Simulation summary

With RPBE//rev-vdW-DF2, we obtain for the CCHCH2CHCCHCH2CO* + O* → CCHCH2CHCCCH2CO* + OH* step on the (111) surface of Ir (remark: not checked against measurements) a reaction energy E_rxn, non-interacting separate adsorbates of 0.01 eV.
Calculations on a gain peak (mostly the symmetric C-H stretch of CH3 bonded to N; the higher in wavenumber of 2 such) in the infrared difference spectrum (after less before, reacting groups only, field normal to the surface, 20 cm-1 line width) of the step O-H* + SiMe2(NMe2)2 → O-SiMe2(NMe2)* + HNMe2 on OH-covered monoclinic HfO2(-111) (2.3 terminal OH nm⁻², 2.3 bridging OH nm⁻²) (1.3 nm² cell) with r²SCAN+rVV10 (remark: not checked against measurements; the product may have lower forms) yield an IR intensity gain per cell, expressed as a single line of equal peak height of 23 km/mol.
With r²SCAN, we obtain for a neutral Ti vacancy defect in orthorhombic TiSi (space group Pnma, orthorhombic) (removed Ti referred to the pure element) (remark: not checked against measurements) a formation enthalpy of 3.41 eV.
With PBE0-D3(BJ), we obtain for the gas-phase reaction SiF2I2 → SiF2 + I2 (remark: not checked against measurements) an enthalpy of reaction at 298 K of 287.8 kJ mol⁻¹ and a molar reaction entropy at 298 K, 1 bar of 154 J/(mol K).
Calculations on a defect pair of interstitial H and interstitial H in 4H-SiC (space group P6_3mc, hexagonal) (in its lowest form at each charge) with DD-r²SCAN (remark: the pair may not be bound; not checked against measurements) yield a V_rel (q = +2, E_F = VBM) of 6.2 Å^3, a trace of the relaxation volume tensor for q = +2, E_F at the CBM of 7.1 Å^3, a slope of defect formation energy vs. (001) biaxial tensile strain, charge state +2, Fermi level at VBM of -238 meV/%, a minimum ∂E_form/∂ε over orientations, uniaxial tension along [100] with lateral relaxation, charge state +2, Fermi level at E_v of -100 meV/% and a max ∂E_form/∂ε for [100] uniaxial stress, tension positive, maximum taken over orientations, charge state q = +2, ε_F = VBM of -92 meV/%.
With RPBE on r²SCAN geometries, we obtain for Al on C's site in Ta2C (space group P-3m1) (remark: not checked against measurements) a dissolution energy of Al with bulk Al and diamond as reference states of 6.41 eV.
Calculations on the reaction Al(dmap)I2* → AlI2* + dmap* on Al/Ni-terminated NiAl(110) (dmap: 1-dimethylamino-2-propoxide) with r²SCAN+rVV10//rev-vdW-DF2 (remark: this method puts whole depositions too far uphill; a bond is so stretched that an adsorbate may be little more than its pieces) yield a reaction energy E_rxn, non-interacting separate adsorbates of 0.59 eV.
With r²SCAN, we obtain for O at the As position in ZB GaAs (charge -1, O relaxed off the site) (remark: rough, as a distortion around the defect is nearly unstable) an O–Ga stretching force constant for the 2 nearest Ga atoms among the neighbors of O and of its initial site of 6.9 eV/Å², a stretching constant k(O–Ga) for the 3rd nearest Ga among atoms neighboring O or its starting site of 3.7 eV/Å² and an O–Ga stretching force constant for the 4th nearest Ga among the neighbors of O and of its initial site of 0.2 eV/Å².
Calculations on the transition state of the gas-phase reaction Al(CH3CH(CH3)O)(CH3)2 + Si(OCH3)(OSiH3)3 → Al(OSi(OSiH3)3)(CH3CH(CH3)O)(CH3) + C2H6 (singlet path; second reactant: a molecular model of a methoxy group; surface modeled: silica) with ωB97X-D3(BJ) yield a breaking Al–C bond length of 2.08 angstrom, a Mayer bond order for the Al-C bond being cleaved of 0.80, a breaking C–O bond length of 2.17 angstrom, a Mayer bond order for the C-O bond being cleaved of 0.23, an incipient Al–O bond distance of 1.78 angstrom and a BO_Mayer(Al–O) of the forming bond of 0.75.
With r²SCAN+rVV10, we obtain for a surface Ti atom (bonded to 7 Si, and to C of the adsorbate; 0.1 Å above the adsorbate-free surface's top heavy atom) beside intact adsorbed AlMe3 on clean C54-TiSi2(001) slab (coverage 0.64 per nm²) (remark: the thin slab distorts; the surface is metastable, as it has a lower form; a bond of the surface opens) a smallest bond length d(Ti–Si) of 2.53 angstrom, a distance from Ti to its farthest bonded Si neighbor of 2.80 angstrom and a bond length between surface Ti and adsorbate C of 2.35 angstrom.
With r²SCAN on r²SCAN+rVV10 geometries, we obtain for a C atom (in C6H15HfN2; bonded to 2 H, N and C) of the adsorbed product of the step O-Hf(NEtMe)3* → O-Hf(NEtMe)(NMeCHMe)* + HNEtMe (earlier: Hf(NEtMe)4 binds at O-H and loses NEtMe as HNEtMe) on low-cristobalite SiO2 (101) facet terminated by single silanols at 4.9/nm² (coverage 0.61 per nm²) (remark: the product may have lower forms) a Bader atomic charge q(C) in the electronic ground state of 0.35 e, a Bader charge on core-ionised C, counting the hole's positive charge of -0.75 e and a Bader electron gain ΔN of the adsorbate in response to core ionization (overestimates the transferred charge) of 0.10.
Calculations on monoclinic AuAl (space group P2_1/m, monoclinic) (r2SCAN structure, axes b < a < c) with LAK + Boltzmann transport with a constant relaxation time (remark: the same calculation in r2SCAN missed its lab check on Hall coefficients for a constant mean free path; a component's sign depends on the scattering that is assumed; so anisotropic that a polycrystal's value can lie far from the mean) yield an ordinary Hall coefficient R_0 in the weak-field limit at 295 K, averaged over directions (negative for electron-like carriers) of 0.080 ×10⁻¹⁰ m³/C.
Calculations on the gas-phase dissociative electron attachment e⁻ + ZrEt → Zr + C2H5⁻ with PBE0-D3(BJ)//ωB97X-D3(BJ) (remark: not checked against measurements; a ground state's spin is unsure; an atom's spin-orbit lowering may be too small) yield a 0 K thermochemical threshold energy of 2.87 eV.
Calculations on the reaction HfCl4 → HfCl3* + Cl* (dissociative adsorption) on monolayer h-BN (1.35 nm² cell) with rev-vdW-DF2//r²SCAN+rVV10 (remark: r2SCAN+rVV10 missed its lab check on barriers; the saddle may be that of another motion) yield an activation energy from the adsorbed state of 2.56 eV, an E(TS) − E(separated reactants) of 2.16 eV, a backward energy barrier of 0.16 eV and an overall kinetic barrier (largest E_later − E_earlier over all pairs of states) of 2.56 eV.
Calculations on monoclinic Hf0.5Zr0.5O2 (P21/c) (clamped to the polar phase's (111) plane at +2% biaxial strain, in its own lowest orientation, one quasi-random Hf16Zr16O64 cell) with r²SCAN (remark: not checked against measurements) yield a relative energy (polar Pca2_1 film = 0) of -18.0 meV per formula unit.
Calculations on SeO⁺ formation from gas-phase SeO2 (e⁻ + SeO2 → SeO⁺ + O + 2e⁻) with CCSD(T)//ωB97X-D3(BJ) (remark: not checked against measurements) yield a 0 K thermochemical threshold energy of 14.08 eV.
Calculations on carbon interstitial embedded in the layer of an unsupported 2H-MoS2 monolayer with dielectric-dependent range-separated hybrid r²SCAN (remark: a charge is only barely stable) yield a favored charge state with the Fermi energy at the gap centre of 0.00 e, an upper end of the range of stable charges of 2 e and a lowest stable charge state of -1 e.
With optB88-vdW//r²SCAN+rVV10, we obtain for the reaction HfCl4 → HfCl4* (between the inhibitors) at a full inhibitor layer of (dimethylamino)trimethylsilane (bound by SiMe3(NMe2) → SiC5H14N* + ½ H2; 2.0 per nm²) on bare Mo(110) (1.54 nm² cell) (remark: not checked against measurements; the inhibitors move aside, over an unknown barrier) a reaction energy from the separated reactants to the adsorbed products of -1.50 eV.
Calculations on a C atom (bonded to 2 H, N and C; one of 3 alike) of intact adsorbed NEt3 on clean TiN(100) (coverage 0.86 per nm²) with RPBE ΔSCF on r²SCAN+rVV10 geometries (remark: not checked against measurements; the hole is probably overscreened in this small cell) yield a core-level C 1s binding-energy shift (relative to C bonded to 2 H, N and C in gaseous NEt3, after adding the adsorbate-free surface's work function) of -1.28 eV.
With HSE, we obtain for In_Al defect near the interface between amorphous Al2O3 and the amorphous InGaZn4O7 beneath it (0.2 Å into the amorphous InGaZn4O7 from interface 1, at a site bonded to 5 O) (remark: one site in one model) a total spin magnetization in charge state 0 of 0.00 Bohr magnetons, a d_min of the In atom (bond to O, q = 0) of 1.998 angstrom and an IAO charge of the In atom, charge state 0 of 1.21 e.
With optB88-vdW//r²SCAN+rVV10, we obtain for the reaction HfI4 → HfI3* + I* at a full inhibitor layer of ethanol (bound by EtOH → C2H5O* + ½ H2; 6.7 per nm²), less one molecule per cell, on W (110), bare (1.48 nm² cell) (remark: not checked against measurements; a lower path may exist; from a constrained structure, not a true saddle; the inhibitors move aside, over an unknown barrier; the reference layer relaxed to a lower form; the top may be a constrained point on the way into the layer) a transition-state energy referenced to the reactants at infinite separation of 0.09 eV and a shift of the transition-state energy by the inhibitor, inhibited less uninhibited surface, each at its best site of 4.56 eV.
With r²SCAN+rVV10, we obtain for the reaction AlCl2* + F* → Al vacancy + AlFCl2(g) at a top Al atom (originally bonded to 4 F and 2 O) on amorphous AlOF (in a rebuilt form of the surface, 1.39 nm² cell) (remark: not checked against measurements; a state may be metastable; one site of one small amorphous model) an energy to desorb the etch product of 5.33 eV.
With HSE, we obtain for an interstitial H defect in the near-interface region of an Al2O3/4H-SiC(0001) stack (2.5 Å into the 4H-SiC from interface 1, the Si face, (0001), of 4H-SiC against Al2O3, bonded to 1 C + 1 Si at charge +1, bonded to 3 Si at charge -1) (remark: one site in one model) a total spin magnetization in charge state -1 of 0.00 Bohr magnetons, a d_min of the H atom (bond to Si, q = -1) of 1.734 angstrom and an IAO charge of the H atom, charge state -1 of -0.29 e.
With PBEsol (partly with r²SCAN force constants) + T-matrix and Boltzmann transport, we obtain for Cl at the As position in zinc-blende AlAs (charge +2, no free-carrier scattering, 1e20 defects/cm³) (remark: the same calculation in r2SCAN missed its lab check on dopants that give free carriers; rough, as an atom is too loosely held to be harmonic) an average phonon-defect relaxation rate 1/τ at 0.5 THz, mass mismatch only of 0.0054 ns⁻¹, an average phonon-defect relaxation rate 1/τ at 1 THz, mass mismatch only of 0.093 ns⁻¹, an average phonon-defect relaxation rate 1/τ at 1.5 THz, mass mismatch only of 0.54 ns⁻¹, an average phonon-defect relaxation rate 1/τ at 2 THz, mass mismatch only of 2.5 ns⁻¹, an average phonon-defect relaxation rate 1/τ at 3 THz, mass mismatch only of 23 ns⁻¹ and an average phonon-defect relaxation rate 1/τ at 4 THz, mass mismatch only of 53 ns⁻¹.